DFT results

Q: What does LDA give for CdHgZn2TeSe3 [Cm] (remark: doubtful: it includes the strain energy of another functional's geometry)?
A: The enthalpy of mixing ΔH_mix from the Cm end members CdHgZn2Te4 and CdHgZn2Se4 is 2.964 meV per atom.